Calculated properties

* Cr21Nb2V (space group C2/m): HSEsol (remark: doubtful: it includes the strain energy of another functional's geometry) ΔH_mix relative to VCr7 (P4/mmm) and NbCr7 (P4/mmm) 3.302 meV atom⁻¹